{"compound": "AlN", "space_group": "P63mc", "system": "(0001) surface, wurtzite structure, 19.9 Å slab, relaxed in the 1×1 cell, cut between atomic planes 1.90 Å apart, with Al outermost on one side and N on the other, on the side cut with N outermost, for the Al atom 0.38 Å below the outermost atom", "method": "r²SCAN", "remark": "may depend on the slab's thickness", "out-of-plane displacement Δz from the bulk site (positive outward) [Å]": 0.00, "magnitude of the lateral shift from the unrelaxed bulk position [Å]": 0.00, "net Bader charge [e]": 2.41, "minimum Al-N distance [Å]": 1.833, "on-site magnetic moment m [Bohr magnetons]": 0.02}
{"compound": "titanium nitride", "space_group": "#225", "system": "open step edge running parallel to [112̄] on N-terminated (111) terraces, unreconstructed monolayer-height step, vicinal (243), L = 8.9 Å, edge termination ranked second in PBEsol energy at midway μ, lowest-coordinated atom 2-fold N, no excess or deficit of atoms, the N atom having 5 neighbours inside 2.53 Å", "method": "GGA-PBEsol", "outward displacement from the bulk position normal to the vicinal surface [Å]": -0.16, "average relative bond-length change Δd/d_bulk [%]": 0.5}
{"compound": "beryllium oxide(101̄0) surface", "space_group": "#186", "system": "B4 structure, 18.7 Å slab, (1×1) surface relaxation, cut through a 1.56 Å interplanar gap, top and bottom each ending in Be and O, Be site 0.26 Å inward of the outermost atom", "method": "r²SCAN", "out-of-plane displacement Δz from the bulk site (positive outward) [Å]": -0.31, "magnitude of the lateral shift from the unrelaxed bulk position [Å]": 0.86, "net Bader charge [e]": 1.72, "minimum Be-O distance [Å]": 1.487}
{"compound": "zinc oxide(0001) surface", "space_group": "#186", "system": "wurtzite structure, 20.9 Å slab, relaxed in the 1×1 cell, cut between atomic planes 1.98 Å apart, with Zn outermost on one side and O on the other, on the side cut with O outermost, for the O atom 2.42 Å below the outermost atom", "method": "r²SCAN", "remark": "may depend on the slab's thickness", "out-of-plane displacement Δz from the bulk site (positive outward) [Å]": -0.10, "magnitude of the lateral shift from the unrelaxed bulk position [Å]": 0.00, "net Bader charge [e]": -1.24, "minimum O-Zn distance [Å]": 1.937}